α-cristobalite SiO2(101) with 4.9 single silanols per nm², reaction O-Sn(NMe2)3* + H2O + H2O → O-Sn(NMe2)2(OH)* + HNMe2 + H2O (co-reactant's ligand exchange; following O-H* + Sn(NMe2)4 → O-Sn(NMe2)3* + HNMe2; the grafted Sn is bonded to one O of the surface), 1.63 nm² cell by transition-state theory on rev-vdW-DF2//r2SCAN+rVV10 (remark: r2SCAN+rVV10 missed its lab check on barriers; the products lie above the transition state) → log10[k(100 °C)/s⁻¹], starting from the adsorbed state 10.9, log10[k(200 °C)/s⁻¹], starting from the adsorbed state 11.0, log10[k(300 °C)/s⁻¹], starting from the adsorbed state 11.1, log10[k(400 °C)/s⁻¹], starting from the adsorbed state 11.2
otherwise H-covered Si0.25Ge0.75(001)-2×1, reaction Cl* + H* → HCl(g) (recombinative desorption) at the two atoms of one dimer (Si-Cl and Si-H), 2.51 nm² cell by transition-state theory on HSE06-D3(BJ)//r2SCAN+rVV10 (remark: r2SCAN+rVV10 missed its lab check on barriers; one random arrangement of the alloy; the products lie above the transition state) → base-10 logarithm of the barrier-crossing rate constant in s⁻¹ at 300 °C -9.2, base-10 logarithm of the barrier-crossing rate constant in s⁻¹ at 400 °C -5.7, base-10 logarithm of the barrier-crossing rate constant in s⁻¹ at 500 °C -3.2
otherwise uncovered silicon (001) surface with 2×1 periodicity, reaction SiCl3* → SiCl2* + Cl* (decomposition of an adsorbed fragment; the group's Cl moves to a surface Si atom that is two bonds from its site, and its Si atom bonds to a surface Si atom that is two bonds from its site) at the two atoms of one dimer (Si-SiCl3 and Si-Cl), cell cross-section 2.36 nm² parallel to the surface by transition-state theory on rev-vdW-DF2//r2SCAN+rVV10 (remark: r2SCAN+rVV10 missed its lab check on barriers; a state with two lone dangling bonds may have a lower, spin-polarized form) → base-10 logarithm of the barrier-crossing rate constant in s⁻¹ at 400 °C 7.2, base-10 logarithm of the barrier-crossing rate constant in s⁻¹ at 600 °C 8.6, base-10 logarithm of the barrier-crossing rate constant in s⁻¹ at 800 °C 9.4, base-10 logarithm of the barrier-crossing rate constant in s⁻¹ at 1000 °C 10.0
otherwise H-covered 4H-SiC(0001) with bilayer steps, reaction Cl* + H* → HCl(g) (recombinative desorption) at an atom of a step's edge and the lower terrace's nearest (C-Cl and Si-H), 2.62 nm² cell by transition-state theory on r2SCAN+rVV10 (remark: this method missed its lab check on barriers) → base-10 logarithm of the barrier-crossing rate constant in s⁻¹ at 1100 °C 5.5, base-10 logarithm of the barrier-crossing rate constant in s⁻¹ at 1350 °C 6.8, base-10 logarithm of the barrier-crossing rate constant in s⁻¹ at 1600 °C 7.8
hydrogen-terminated Si(001)-2×1 surface, reaction SiH3CH3(g) + H* → SiH2CH3* + H2(g) (exchange with a surface group; the two bonds swap partners) at a surface Ge atom next to Si, calculated in a cell of 2.36 square nanometers by transition-state theory on HSE06-D3(BJ)//r2SCAN+rVV10 (remark: not checked against measurements) → base-10 log of the elementary-step rate constant, in s⁻¹, from the adsorbed initial state at 800 °C 3.6
clean AlN(0001)-2×2 with Al adatoms, reaction H2O(g) → OH* + H* (dissociative adsorption; OH goes to the Al rest atom and H to the Al adatom) at an adatom and the nearest rest atom (bare Al and bare Al), 1.00 nm² cell by transition-state theory on r2SCAN+rVV10 (remark: this method missed its lab check on barriers) → base-10 log of the elementary-step rate constant, in s⁻¹, from the adsorbed initial state at 1100 °C 12.5
amorphous HfO$_2$ surface bearing 6.7 OH groups per nm², reaction O-H* + HfCl4 → O-HfCl3* + HCl (first ligand exchange), cell cross-section 1.19 nm² parallel to the surface by transition-state theory on r2SCAN+rVV10 (remark: this method missed its lab check on barriers; one patch of a glass that a learned potential made; the products lie above the transition state) → log10[k(100 °C)/s⁻¹], starting from the adsorbed state -2.2, log10[k(200 °C)/s⁻¹], starting from the adsorbed state 0.9, log10[k(300 °C)/s⁻¹], starting from the adsorbed state 2.8, log10[k(400 °C)/s⁻¹], starting from the adsorbed state 4.2
OH-covered bixbyite In$_2$O$_3$(111), bridging OH site density 3.4 per nm², reaction O-H* + Sn(NMe2)4 → O-Sn(NMe2)3* + HNMe2 (first ligand exchange), cell cross-section 1.78 nm² parallel to the surface by transition-state theory on r2SCAN+rVV10 (remark: this method missed its lab check on barriers; a barrierless path may exist) → log10[k(100 °C)/s⁻¹], starting from the adsorbed state 11.5, log10[k(200 °C)/s⁻¹], starting from the adsorbed state 11.8, log10[k(300 °C)/s⁻¹], starting from the adsorbed state 12.0, log10[k(400 °C)/s⁻¹], starting from the adsorbed state 12.2
unpassivated Ru(0001) surface, reaction NH2* → NH* + H* (ligand's decomposition on a metal; following NH3 → NH2* + H), cell cross-section 1.01 nm² parallel to the surface by transition-state theory on r2SCAN+rVV10 → base-10 logarithm of the barrier-crossing rate constant in s⁻¹ at 100 °C 5.6, base-10 logarithm of the barrier-crossing rate constant in s⁻¹ at 200 °C 7.2, base-10 logarithm of the barrier-crossing rate constant in s⁻¹ at 300 °C 8.2, base-10 logarithm of the barrier-crossing rate constant in s⁻¹ at 400 °C 8.9
clean Si(001)-(2×1) surface with a nearby P atom in the nearest equivalent top site without a bond to the reaction site, reaction GeH4(g) → GeH3* + H* (dissociative adsorption) at the two atoms of one dimer (bare Si and bare Si), cell cross-section 2.36 nm² parallel to the surface by transition-state theory on r2SCAN+rVV10 (remark: this method missed its lab check on barriers) → log10[k(800 °C)/s⁻¹], starting from the adsorbed state 10.7, log10[k(1000 °C)/s⁻¹], starting from the adsorbed state 11.0
clean AlAs (110) facet, reaction Be (adatom) + Al (top layer) → Be (top layer) + Al (adatom) (an adatom's exchange into the top layer), cell cross-section 1.36 nm² parallel to the surface by transition-state theory on rev-vdW-DF2//r2SCAN+rVV10 (remark: not checked against measurements) → base-10 logarithm of the barrier-crossing rate constant in s⁻¹ at 400 °C 9.5, base-10 logarithm of the barrier-crossing rate constant in s⁻¹ at 550 °C 10.1, base-10 logarithm of the barrier-crossing rate constant in s⁻¹ at 700 °C 10.6
β-Ga$_2$O$_3$(010) slab with a fluorinated surface holding 11.6 F per nm², ligand transfer F* + AlCl(CH3)2 → Cl* + AlF(CH3)2, which hands Cl to a top Ga atom (originally bonded to 3 F and 2 O; already with 2 Cl in place of as many F), simulation cell with a 1.37 nm² cross-section parallel to the surface by transition-state theory on rev-vdW-DF2//r2SCAN+rVV10 (remark: r2SCAN+rVV10 missed its lab check on barriers; a higher saddle may lie on the way; the products lie above the transition state; the surface is metastable, as it has a lower form) → log10 of the kinetic constant in s⁻¹ for the adsorbed molecule passing over the barrier at 150 °C 2.8, log10 of the kinetic constant in s⁻¹ for the adsorbed molecule passing over the barrier at 250 °C 4.6, log10 of the kinetic constant in s⁻¹ for the adsorbed molecule passing over the barrier at 350 °C 5.7
otherwise clean Si(001)-2×1, with one Sb atom as the first atom's partner in its dimer, reaction Cl* + H* → HCl(g) (recombinative desorption) at neighbouring atoms of two dimers in one row (Si-Cl and Si-H), 2.36 nm² cell by transition-state theory on rev-vdW-DF2//r2SCAN+rVV10 (remark: r2SCAN+rVV10 missed its lab check on barriers; the products lie above the transition state; the saddle may be that of another motion) → base-10 logarithm of the barrier-crossing rate constant in s⁻¹ at 400 °C -4.2, base-10 logarithm of the barrier-crossing rate constant in s⁻¹ at 600 °C 0.0, base-10 logarithm of the barrier-crossing rate constant in s⁻¹ at 800 °C 2.6, base-10 logarithm of the barrier-crossing rate constant in s⁻¹ at 1000 °C 4.4
NiAl(110) with 1.1 F per nm² on its terrace, etch step *Al + *F → AlF(g) (the Al is an adatom, and takes F from the terrace), 0.92 nm² cell by transition-state theory on r2SCAN+rVV10 (remark: not checked against measurements; another form of the site takes a further ligand with no barrier; the products lie above the transition state) → log10 of the first-order rate constant k (s⁻¹) for crossing the barrier at 25 °C 11.0, log10 of the first-order rate constant k (s⁻¹) for crossing the barrier at 250 °C 11.6, log10 of the first-order rate constant k (s⁻¹) for crossing the barrier at 600 °C 11.9
β-Si$_3$N$_4$(10$\bar{1}$0) terminated with 4.5 NH$_2$ and 4.5 NH groups per nm², reaction NH2* + aniline → NHPh* + NH3 (surface group's replacement), calculated in a cell of 1.32 square nanometers by transition-state theory on HSE06-D3(BJ)//r2SCAN+rVV10 (remark: not checked against measurements) → base-10 log of the elementary-step rate constant, in s⁻¹, from the adsorbed initial state at 100 °C -11.3, base-10 log of the elementary-step rate constant, in s⁻¹, from the adsorbed initial state at 200 °C -6.1, base-10 log of the elementary-step rate constant, in s⁻¹, from the adsorbed initial state at 300 °C -2.8, base-10 log of the elementary-step rate constant, in s⁻¹, from the adsorbed initial state at 400 °C -0.4
Ge(111) with a monolayer of H (one on each outermost Ge atom), etch step (*Ge)3GeH + H2O(g) + H2O(g) → (*Ge)2GeH(OH) + *GeH + H2O(g) (H2O breaking the Ge-Ge back bond, with a second H2O as the proton's relay), computational cell spanning 1.25 nm² in the surface plane by transition-state theory on r2SCAN+rVV10 (remark: this method missed its lab check on barriers) → log base 10 of the per-second reaction rate constant of the adsorbed species at 25 °C -30.6, log base 10 of the per-second reaction rate constant of the adsorbed species at 250 °C -13.4, log base 10 of the per-second reaction rate constant of the adsorbed species at 600 °C -4.3